## AgCd$_{2}$AlSe$_{4}$ (102) [I$\bar{4}$2m]
r2SCAN+rVV10 results
surface energy per unit area: 0.5 J/m2

## NdSbSe (100) [Pnma]
RPBE results
DFT-RPBE adsorption energy E$_{ads}$ of N: 2.26 eV

## Sc$_{6}$Zr$_{2}$N [P$\bar{3}$m1]
DFT (r2SCAN) results
elastic shear modulus: 40 GPa
Young modulus: 102 GPa

## Ca2Mn3O8 [C2/m], (31-1) surface
r2SCAN+U results
NH$_{3}$ adsorption energy at a metal or metalloid cation site: -1.24 eV

## CaCdSi2P4 [I-4]
hybrid DFT (HSE06) results
calculated bandgap energy: 1.4 eV

## SrCaAl$_{4}$O$_{8}$ [Imm2]
DFT (r2SCAN) results
net magnetization: 0.0 μ_B/atom

## TiCoGe [P-62m]
DFT (r2SCAN) results
elongation of the Wulff shape: 1
particle flatness (Wulff model): 1.087
weighted surface energy γ̄ (Wulff shape): 1.90 J/m2
nanoparticle formation energy (size 5 nm): -0.363 eV atom⁻¹
Wulff shape sphericity Ψ: 0.93

## Zr$_{4}$Tl$_{2}$S [C2/m]
DFT (r2SCAN) results
bulk modulus B: 111 GPa